First-principles data

When an O atom (bonded to 1 Al at 1.87 Å, 1 Zn at 1.93 Å and 1 In at 2.11 Å; 2.1 Å from the defect's centre; 0.6 Å into the amorphous In3GaZn2O8 from the interface) at an In vacancy with added H (charge +1; spin moment 1 μB; 1.6 Å into the amorphous In3GaZn2O8 from the interface) in a stack of amorphous Al2O3/amorphous In3GaZn2O8 heterostructure is calculated with HSE06 hybrid DFT (remark: one small model of the interface; the passivant doesn't stay bonded at the defect), the ground-state IAO charge of O is -1.01 e.
When Te on O's site in bixbyite In2O3 (space group Ia-3) (net spin 0 μB at charge +2 and 1 μB at charge +1) is calculated with r2SCAN meta-GGA (remark: one charge is never the lowest (negative U)), the generalised configuration coordinate offset ΔQ between the +2 and +1 charge states is 3.97 amu^½ Å and the largest atomic displacement between the +2 and +1 charge states is 0.19 Å.
When gaseous MoCpH(CO)2 (name: dicarbonyl(cyclopentadienyl)hydridomolybdenum) is calculated with G0W0@ωB97X-D3(BJ)//ωB97X-D3(BJ) (remark: not checked against measurements; a ground state's spin is unsure), the electron binding energy of occupied level 13, numbered downward from the highest with degenerate levels taken together is 18.0 eV, the electron binding energy of occupied level 14, numbered downward from the highest with degenerate levels taken together is 18.1 eV, the electron binding energy of occupied level 15, numbered downward from the highest with degenerate levels taken together is 18.5 eV, the electron binding energy of occupied level 16, numbered downward from the highest with degenerate levels taken together is 23.0 eV, the electron binding energy of occupied level 17, numbered downward from the highest with degenerate levels taken together is 27.4 eV and the electron binding energy of occupied level 18, numbered downward from the highest with degenerate levels taken together is 33.6 eV.
When a Cl atom (bonded to Zr; one of 4 alike) of intact adsorbed ZrCl4 on a-Si3N4 carrying 4.3 F and 4.3 NH per square nanometre (surface coverage 0.86 nm⁻²) is calculated with PBEsol ΔSCF on r2SCAN+rVV10 geometries (remark: not checked against measurements; one small patch, and a learned potential made the glass; the surface is metastable, as it has a lower form), the Cl 2p3/2 binding energy shift relative to Cl bonded to Zr in gas-phase ZrCl4 is -2.14 eV.
When the reaction O-H* + B(OiPr)3 → O-B(OiPr)2* + iPrOH (first ligand exchange) on α-cristobalite SiO2(101) at a hydroxyl coverage of 4.9 nm⁻² (one OH per silanol Si) (cell area 1.63 nm²) is calculated with r2SCAN+rVV10, the product bond length r(B–O) for the newly formed bond is 1.36 Å.
We ran r2SCAN ΔSCF on r2SCAN+rVV10 geometries on an O atom (in C6H17HfN2O; bonded to H and Hf, and to La of the surface; accepting an H bond from O) of the adsorbed product of the step O-Hf(NEtMe)3* + H2O → O-Hf(NEtMe)2(OH)* + HNEtMe (earlier: Hf(NEtMe)4 binds at O-H and loses NEtMe as HNEtMe) on hydroxylated hexagonal La2O3(0001) (10.0 OH/nm²) (surface coverage 0.83 nm⁻²) (remark: its lab check passed, but had no case like this; one of several forms of this termination; the surface is metastable, as it has a lower form; the product may have lower forms; a little less sure, as it converged slowly) and found that its O 1s core ionization energy (relative to the vacuum level of the surface with no adsorbate, calibrated using one experimental peak) is 534.89 eV.
We ran HSE06 hybrid DFT on the Bi_Si defect in sinoite (disilicon dinitride oxide) (lowest-energy configuration for each charge state) (remark: a doubtful state; not checked against measurements) and found that its formation energy relative to the unstrained crystal at -1.5% hydrostatic volume strain, charge -1, Fermi energy at the valence band edge is 242 meV, its formation energy relative to the unstrained crystal at +1.5% hydrostatic volume strain, charge -1, Fermi energy at the valence band edge is -245 meV, its ΔE_form (-2% biaxial strain, (001) plane, q = -1, EF at VBM) is 637 meV, its ΔE_form (+2% biaxial strain, (001) plane, q = -1, EF at VBM) is -672 meV, its ΔE^f (q = -1, EF = Ev, σ ∥ [100], ε = -1%) is 194 meV and its ΔE^f (q = -1, EF = Ev, σ ∥ [100], ε = +1%) is -207 meV.
When an O atom (neighbours Zn at 2.01 Å (which has 4 O), Zn at 2.01 Å (4 O), Zn at 2.02 Å (4 O), Zn at 2.06 Å (4 O)) in amorphous Ga-Zn-O with Ga:Zn = 1:5 (melt-quench model no. 4, without defects, 1 eV smearing, energy calibration from the experimental ZnO peak position) is calculated with LAK with a full core hole on r2SCAN geometries (remark: not checked against measurements; a learned potential made the glass), the O K-edge absorption cross section at the 1st of 2 peaks is 1.16 Mb and the cross section at the 2nd of 2 maxima in the O K-edge NEXAFS is 0.43 Mb.
When gaseous RhHCl (name: chlorohydridorhodium) is calculated with binary-encounter-Bethe (BEB) theory on G0W0 levels//ωB97X-D3(BJ) (remark: not checked against measurements), the k_ion (Maxwellian electrons, kBT = 2 eV) is 4.3e-16 m³/s, the k_ion (Maxwellian electrons, kBT = 3 eV) is 3.2e-15 m³/s, the k_ion (Maxwellian electrons, kBT = 5 eV) is 1.8e-14 m³/s and the k_ion (Maxwellian electrons, kBT = 10 eV) is 8.5e-14 m³/s.
When a bilayer of GaSe-type GaInS2 (S-Ga-In-S from the bottom) on SnSe2 sliding from AbC AccA to AbC BaaB stacking (stacking written from the bottom layer up, anion sites capitalized, lattice mismatch fully accommodated by strain) is calculated with rev-vdW-DF2 (remark: not checked against measurements; sensitive to the choice of valence shells), the interlayer binding energy (in AbC BaaB stacking) is 15.97 meV/Å², the ΔEs per unit cell, starting from AbC BaaB stacking is 14.80 meV per unit cell, the sliding barrier per area (out of AbC BaaB stacking) is 1.194 meV/Å², the sliding barrier height leaving AbC AccA stacking is 14.61 meV per unit cell and the peak interlayer shear stress (out of AbC BaaB stacking) is 291 MPa.
When Ir(C2H4)2(acac) adsorbed on Ir(211) precovered with 5.5 H per nm² (1.82 nm² cell, acac: acetylacetonate) is calculated with rev-vdW-DF2, the shortest Ir(adsorbate)–Ir(surface) bond length is 2.72 Å, the shortest C–Ir bond length between adsorbate and surface is 2.20 Å, the shortest O–Ir bond length between adsorbate and surface is 2.05 Å, the maximum Ir–C bond distance in the adsorbate is 2.17 Å, the longest C–C bond in the adsorbed species is 1.50 Å and the maximum Ir–O bond distance in the adsorbate is 2.15 Å.
We ran HSE06 hybrid DFT on oxygen-vacancy–nitrogen complex near the interface of an amorphous La2O3 film on amorphous HfO2 (0.5 Å deep in a-HfO2, measured from interface 1) (remark: one site in one model; a lower structure may be missing; not checked against measurements) and found that its Eb(N) at EF = midgap of a-La2O3 (vs. free N atom, Eb > 0 means bound) is 4.36 eV.